{"formula": "PdSe", "sg": "P42/m", "case": "at 300 K", "xc": "r²SCAN", "median free path (heat carriers) [nm]": 110, "median speed (heat carriers) [km/s]": 2.0, "median lifetime (heat carriers) [ps]": 52}
{"formula": "InF₂ (indium fluoride)", "sg": "C2/c", "case": "at 300 K", "xc": "r²SCAN", "median free path (heat carriers) [nm]": 3.4, "median speed (heat carriers) [km/s]": 1.7, "median lifetime (heat carriers) [ps]": 2.6}